First-principles data

optB88-vdW//r2SCAN+rVV10 gives pentakis(dimethylamido)tantalum adsorbed on a full inhibitor layer of aniline (bound by aniline → C6H6N* + ½ H2; 5.4 per nm²), less one molecule per cell, on bare Cu(111) (1.48 nm² cell) (remark: not checked against measurements) a molecular adsorption energy (negative if bound) of -0.88 eV.
transition-state theory on optB88-vdW//r2SCAN+rVV10 gives MoCl5 adsorbed on a full inhibitor layer of octylphosphonic acid (bound by OctPO3H2 → PC8H18O3* + ½ H2; 5.0 per nm²), less one molecule per cell, on bare (100) face of TiN (at a gas pressure of 10 Pa, in a 1.78 nm² simulation cell) (remark: not checked against measurements; each molecule is taken to wait as the bound ion; the adsorbed precursor is ionized, so this holds only at about one per cell; with estimated vibrations) a log10 of the equilibrium fractional coverage by the intact molecule, ignoring reactions (400 °C) of -1.7.
RPBE//r2SCAN+rVV10 gives H2O adsorbed on a full inhibitor layer of pivalic acid (bound by tBuCOOH → C5H9O2* + ½ H2; 3.8 per nm²) on Ru(0001) (clean surface) (in-plane cell area 1.57 nm²) (remark: r2SCAN+rVV10 missed its lab check on layers' densities and losses) a molecular adsorption energy (negative if bound) of -0.20 eV.
rev-vdW-DF2//r2SCAN+rVV10 predicts that the reaction N-[C6H12BO2]* + Ru(EtCp)2 → N-Ru(EtCp)* + [C6H12BO2]EtCp (Ru(EtCp)2 = bis(ethylcyclopentadienyl)ruthenium) at a full inhibitor layer of pinacolborane (bound by HBpin + H* → BC6H12O2* + H2; 1.7 per nm²), less one molecule per cell, on non-crystalline Si3N4 with 4.3 surface NH2 and 4.3 surface NH per square nanometer (in-plane cell area 1.16 nm²) (remark: not checked against measurements; from a constrained structure, not a true saddle; its edge-sharing tetrahedra may be unusually reactive; one patch of a glass that a learned potential made; the slab has a lower form) has a transition-state energy (relative to the separated reactants) of 5.01 eV and an activation barrier (from the adsorbed state) of 6.06 eV.